Computed values

| Compound | Space group | Case | Theory | Remark | Result | experiment |
|---|---|---|---|---|---|---|
| triclinic Pb₂₇PdTi₂O₃₃ | P1 | - | r2SCAN+rVV10 | - | K0 33 GPa | - |
| Te2SeO7 | Pmn21 | - | DFT (r2SCAN) | - | calculated density 4.73 g/cm^3; energy relative to competing phases 23 meV/atom; energy of cohesion 3.58 eV atom⁻¹ | density 4.82 g/cm³ (directly measured density, not X-ray) |
| rhombohedral Ca₃SnSe₄ | R-3m | (0001) facet | r2SCAN+rVV10 | may be polar | surface energy σ 1.8 J/m2 | - |
| delafossite CuScO2 | R-3m | - | hybrid DFT (HSE06) | - | total magnetic moment per atom 0.0 μ_B/atom | - |